Within transition-state theory on rev-vdW-DF2//r2SCAN+rVV10, H2O adsorbed on a full inhibitor layer of 3-hexyne (bound by hexyne → C6H9* + ½ H2; 2.7 per nm²) on bare Cu(111) slab (1.48 nm² cell, gas at 10 Pa) (remark: r2SCAN+rVV10 missed its lab check on layers' densities and losses) is found to have a log10 of the equilibrium fractional coverage by the intact molecule, ignoring reactions (250 °C) of -7.9.
H2 adsorbed on a full inhibitor layer of CF3COOH (bound by CF3COOH + NH2* → C2O2F3* + NH3; 3.4 per nm²) on amorphous Si3N4 with 4.3 NH2 and 4.3 NH per nm² (1.16 nm² cell, gas at 10 Pa) was studied in transition-state theory on optB88-vdW//r2SCAN+rVV10 (remark: r2SCAN+rVV10 missed its lab check on layers' densities and losses; one patch of a glass that a learned potential made; the slab has a lower form), where its log10 of the equilibrium fractional coverage by the intact molecule, ignoring reactions (250 °C) equals -6.8.
Within transition-state theory on optB88-vdW//r2SCAN+rVV10, bis(ethylcyclopentadienyl)ruthenium adsorbed on a full inhibitor layer of diethyl disulfide (bound by Et2S2 → 2 C2H5S*; 2.5 per nm²) on bare Ru(0001) slab (1.57 nm² cell, gas at 10 Pa) (remark: not checked against measurements; with estimated vibrations) is found to have a log10 of the equilibrium fractional coverage by the intact molecule, ignoring reactions (250 °C) of -8.2.
H2 adsorbed on a full inhibitor layer of acetic acid (bound by AcOH + OH* → C2H3O2* + H2O; 3.9 per nm²) on OH-terminated amorphous Ta2O5 (4.7 OH nm⁻²) (1.27 nm² cell, gas at 10 Pa) was studied in transition-state theory on r2SCAN+rVV10 (remark: this method missed its lab check on layers' densities and losses; one patch of a glass that a learned potential made; the reference surface relaxed to a lower form; the slab has a lower form), where its log10 of the equilibrium fractional coverage by the intact molecule, ignoring reactions (250 °C) equals -7.7.